Simulation summary

Compound & Symmetry & Case & Functional & Remark & Principal component of A(¹⁷O) with the smallest absolute value [MHz] & ¹⁷O HFC principal value A$_{ii}$ (second largest in magnitude) [MHz] & Oxygen-17 hyperfine interaction tensor eigenvalue farthest from zero [MHz] & A$_{iso}$^core(¹⁷O) [MHz] \\
\hline
baddeleyite-type HfO$_{2}$ & - & Ag interstitial, charge 0, spin 1/2, about C1 symmetry, nucleus: O with 4 Hf at 2.06 to 2.38 Å and 1 Ag at 2.32 Å, 2.32 Å from the atom with the most spin & HSE06 hybrid DFT & this charge is never the stable one & -38.1 & -38.1 & -66.0 & 7.06 \\
monoclinic ZrO2 & P21/c & Ge on Zr's site next to Ti on Zr's site, charge +1, spin 1/2, about C1 symmetry, nucleus: O with 1 Ge at 1.88 Å, 2 Zr at 2.26 to 2.77 Å and 1 Ti at 2.44 Å, 2.3 Å from the atom with the most spin & HSE06 hybrid DFT & a lower, rearranged state exists & -10.7 & -12.1 & -130 & 34.3 \\